Simulation summary

At the PBE+D3(BJ) level, copper gallium oxide [#156] (-1% biaxial strain in the (0001) plane) shows a net moment of 0.03 μB per atom.

According to PBE+U, Cd3VRhO6 [#2] has a net moment of 0.18 μB per atom.

According to GGA-PBE, Hf2WVO8 [#12] (-2% biaxial strain in the (001) plane) has a net moment of 0.25 μB per atom.

According to GGA-PBE, Li2Co12As3P4 [#174] has a net moment of 0.18 μB per atom.

At the PBE+U level, GdNiHg2Ga2 [Cmcm] shows a net moment of 1.21 μB per atom.

At the GGA-PBE level, CoAgCu2 [C2/m] (+2% biaxial strain in the (001) plane) shows a net moment of 0.40 μB per atom.

At the r²SCAN level, Au2CoGaF7 [#74] shows a net moment of 0.27 μB per atom.

According to r²SCAN, CrMnP2S6 [C2] has a net moment of 0.74 μB per atom.

At the AM05 level, Ti4Co5Ni [#123] shows a net moment of 0.08 μB per atom.

At the r2SCAN+rVV10 level, FeI2 [P-3m1] shows a net moment of 0.00 μB per atom.

According to HSE, EuGaO3 [#12] (-0.8% uniaxial strain along [100]) has a net moment of 1.20 μB per atom.

Experiment gives Co (Fm-3m) a saturation moment per atom of 1.7 μB (close-packed cubic). At the GGA-PBE level, β-cobalt shows a net moment of 1.60 μB per atom.